First-principles data

When STe2 in Fmmm is calculated with DFT-LDA, the maximum zone-centre phonon frequency ω_max of the modelled cell is 227.9 cm^-1.